Simulation summary

scandium tantalum niobium germanide Sc2TaNbGe2 [P-4m2] by PBEsol+DMFT -> maximum long-time d-shell magnetic moment in the paramagnetic phase 0.098 μB, maximum equal-time d-shell moment 1.704 μB, quasiparticle mass enhancement 1.018
iron copper phosphide FeCuP [P4/nmm] by PBEsol+DMFT -> maximum long-time d-shell magnetic moment in the paramagnetic phase 0.210 μB, maximum equal-time d-shell moment 1.661 μB, quasiparticle mass enhancement 1.338
Ca-Ru-Zn compound CaRuZn [Imma] by PBEsol+DMFT -> maximum long-time d-shell magnetic moment in the paramagnetic phase 0.142 μB, maximum equal-time d-shell moment 1.406 μB, quasiparticle mass enhancement 1.158
Ni-In-Sn compound Ni3InSn2 [P6/mmm], +1.5% biaxial strain in the (0001) plane by PBEsol+DMFT -> maximum long-time d-shell magnetic moment in the paramagnetic phase 0.034 μB, maximum equal-time d-shell moment 0.962 μB, quasiparticle mass enhancement 1.233
Ni-Au-In compound NiAu2In4 [R-3m] by PBEsol+DMFT -> maximum long-time d-shell magnetic moment in the paramagnetic phase 0.056 μB, maximum equal-time d-shell moment 0.964 μB, quasiparticle mass enhancement 1.091
Ni-Sn compound Ni5Sn [Cmmm] by PBEsol+DMFT -> maximum long-time d-shell magnetic moment in the paramagnetic phase 0.201 μB, maximum equal-time d-shell moment 1.015 μB, quasiparticle mass enhancement 1.841
Ti6GaN [R-3] by PBEsol+DMFT -> maximum long-time d-shell magnetic moment in the paramagnetic phase 0.190 μB, maximum equal-time d-shell moment 1.633 μB, quasiparticle mass enhancement 1.272
strontium cobalt silicide SrCoSi [P4/nmm] by PBEsol+DMFT -> maximum long-time d-shell magnetic moment in the paramagnetic phase 0.097 μB, maximum equal-time d-shell moment 1.349 μB, quasiparticle mass enhancement 1.130
lanthanum iron aluminum oxide La2FeAlO6 [I4/m], +1.5% biaxial strain in the (001) plane by PBEsol+DMFT (remark: not the ground state) -> maximum long-time d-shell magnetic moment in the paramagnetic phase 4.682 μB, maximum equal-time d-shell moment 4.711 μB
chromium oxide Cr2O [P-3m1] by PBEsol+DMFT (remark: not the ground state) -> maximum long-time d-shell magnetic moment in the paramagnetic phase 0.825 μB, maximum equal-time d-shell moment 2.185 μB, quasiparticle mass enhancement 1.906
hafnium titanium sulfide Hf2TiS6 [P-3m1], -2% biaxial strain in the (0001) plane by PBEsol+DMFT -> maximum long-time d-shell magnetic moment in the paramagnetic phase 0.044 μB, maximum equal-time d-shell moment 1.431 μB
SbRh3 [Pm-3m], on the lattice of VRh3 by PBEsol+DMFT -> maximum long-time d-shell magnetic moment in the paramagnetic phase 0.027 μB, maximum equal-time d-shell moment 1.195 μB, quasiparticle mass enhancement 1.118
Sr2NiCuSb2 [P-6m2], +1.2% biaxial strain in the (0001) plane by PBEsol+DMFT -> maximum long-time d-shell magnetic moment in the paramagnetic phase 0.387 μB, maximum equal-time d-shell moment 0.953 μB, quasiparticle mass enhancement 2.048
Ti4AsSiN2 [P-6m2], on the lattice of Ti4AuSiN2 by PBEsol+DMFT -> maximum long-time d-shell magnetic moment in the paramagnetic phase 0.093 μB, maximum equal-time d-shell moment 1.561 μB, quasiparticle mass enhancement 1.166
MgTaRu2 [Fm-3m] by PBEsol+DMFT -> maximum long-time d-shell magnetic moment in the paramagnetic phase 0.073 μB, maximum equal-time d-shell moment 1.419 μB, quasiparticle mass enhancement 1.099
V-Ru compound VRu5 [Cmmm] by PBEsol+DMFT -> maximum long-time d-shell magnetic moment in the paramagnetic phase 0.180 μB, maximum equal-time d-shell moment 1.831 μB, quasiparticle mass enhancement 1.224
MnCo2Sn4 [R-3m] by PBEsol+DMFT -> maximum long-time d-shell magnetic moment in the paramagnetic phase 1.652 μB, maximum equal-time d-shell moment 2.473 μB, quasiparticle mass enhancement 2.096
lutetium iron oxide LuFeO3 [R-3c] by PBEsol+DMFT -> maximum long-time d-shell magnetic moment in the paramagnetic phase 4.640 μB, maximum equal-time d-shell moment 4.673 μB
Mo-Al-Cu compound MoAl2Cu [Pmmm] by PBEsol+DMFT -> maximum long-time d-shell magnetic moment in the paramagnetic phase 0.163 μB, maximum equal-time d-shell moment 1.750 μB, quasiparticle mass enhancement 1.098
HfNbSiN [R3m] by PBEsol+DMFT -> maximum long-time d-shell magnetic moment in the paramagnetic phase 0.052 μB, maximum equal-time d-shell moment 1.689 μB, quasiparticle mass enhancement 1.051
rutile-type RuO2 by PBEsol+DMFT -> maximum long-time d-shell magnetic moment in the paramagnetic phase 0.671 μB, maximum equal-time d-shell moment 1.667 μB, quasiparticle mass enhancement 1.694
NbAg4 [I4/m], -1% biaxial strain in the (001) plane by PBEsol+DMFT -> maximum long-time d-shell magnetic moment in the paramagnetic phase 0.803 μB, maximum equal-time d-shell moment 2.009 μB, quasiparticle mass enhancement 1.480
Ti2FeIr2PdAl2 [P-4m2], +1% biaxial strain in the (001) plane by PBEsol+DMFT -> maximum long-time d-shell magnetic moment in the paramagnetic phase 0.700 μB, maximum equal-time d-shell moment 1.798 μB, quasiparticle mass enhancement 1.616
Ti-Ta-Nb compound TiTaNb [I4mm] by PBEsol+DMFT -> maximum long-time d-shell magnetic moment in the paramagnetic phase 0.242 μB, maximum equal-time d-shell moment 1.748 μB, quasiparticle mass enhancement 1.124